OFR2 gives the (100) surface of NiSn2 [Pnma] (10.1 Å film) a WF of 4.28 eV.
HSE06 gives a (110)-oriented PdAuIn$_2$ surface [Fm$\bar{3}$m] (4.7-Å-thick slab) (remark: doubtful) a WF of 4.41 eV.
PBEsol predicts that a (100) film of Mn2Ga5 (about 9 Å thick, with In for the outermost Ga) has a WF of 4.03 eV.
WC predicts that a (100)-oriented CaRh$_2$Al$_2$ surface [P4/mbm] (11.1-Å-thick slab) has a WF of 4.12 eV.
HISS+SOC gives a (110)-oriented ScPtPdIn surface [F$\bar{4}$3m] (4.6-Å-thick slab) a WF of 3.96 eV.
optPBE-vdW gives the (10-10) surface of BaPdAg2In4 [R-3m] (4.0 Å film) a WF of 3.88 eV.
MS0 predicts that a (0001)-oriented Ta$_4$Mo surface [R$\bar{3}$m] (4.7-Å-thick slab) has a WF of 3.67 eV.
r2SCAN+rVV10 predicts that a (100)-oriented LaCoGeN surface [P4/nmm] (9.6-Å-thick slab) has a WF of 3.18 eV.
PBEsol gives the (100) surface of Rb3NiO2 [P42/mnm] (6.2 Å film) a WF of 1.79 eV.
r2SCAN+SOC predicts that the (100) surface of Ir3CuZn4 [I4/mmm] (8.4 Å film) has a WF of 4.80 eV.
PBEsol predicts that a (10$\bar{1}$0)-oriented YPd$_2$Si surface [P6$_3$/mmc] (14.7-Å-thick slab) has a WF of 3.60 eV.
PBEsol predicts that a (110) surface slab of Sr$_4$Ca$_3$ (≈10-Å-thick layer, film plane {110} in the underlying cubic frame, outermost Ca exchanged for Y) has a WF of 2.70 eV.